Simulation summary

* a-SiO2 (4.1 OH/nm²), reaction C3H9OSi* + H* → C3H10OSi at a full inhibitor layer of (diethylamino)trimethylsilane (bound by SiMe3(NEt2) + H* → SiC3H9* + C4H11N; 2.8 per nm²), 1.45 nm² periodic slab model: HSE06-D3(BJ)//r2SCAN+rVV10 (remark: r2SCAN+rVV10 missed its lab check on layers' densities and losses; one patch of a glass that a learned potential made; the slab has a lower form) reaction energy ΔE, products in the adsorbed state 1.56 eV, energy of reaction to the separated products 2.31 eV, reaction energy for desorption of the gaseous product 0.74 eV
* the reaction CH3CHC* → CH2CHC* + H* on Ni/Si-terminated NiSi(010) (axes b < a < c): RPBE//rev-vdW-DF2 Ea from the adsorbed reactant 1.05 eV